NaB [P63/mmc, hexagonal]; r2SCAN+rVV10; heat of formation 0.04 eV per atom
ordered Hg0.25Zn0.75Se0.5Te0.5 [Pmm2, orthorhombic], +1% biaxial strain in the (001) plane; PBE+D3(BJ); computed VBM–CBM gap 0.32 eV
TlInAsBr [Fmmm, orthorhombic]; PET-OMat-S (machine-learned potential); heat of formation -0.35 eV per atom
TlGaTi2S6 [Pmm2, orthorhombic]; PBEsol; heat of formation -0.79 eV per atom
SbTaP2I2 [P-6m2, hexagonal]; r2SCAN+rVV10; N(E) within ~0.2 eV of EF 0.438 states/eV per atom
Li2GaAlO4 [C2/m]; PBEsol; hole conductivity effective mass (directional harmonic mean) 1.157 m₀
K2Ag2SeTe [P4mm]; PBE; hole conductivity effective mass (directional harmonic mean) 0.322 m₀
Ge2Si5 [Cm, monoclinic]; HSE06; computed VBM–CBM gap 1.15 eV
In2GeSiO7 [Cm, monoclinic]; PBE; volume per atom 12.9 Å3/atom
Gd2Ta2O7Cl2 [C2/m, monoclinic]; PBE+U; unit-cell parameter a 15.50 Å; cell length b 3.926 Å; c lattice constant 6.876 Å; ∠(a, c) of the conventional cell 113.9 °
La2Mn2O3Se2 [I4/mmm, tetragonal], spins ferromagnetic; PBE; net spin moment 1.07 μB per atom
YSc2InN4 [C2/m, monoclinic]; PBE; computed minimum direct band gap 1.318 eV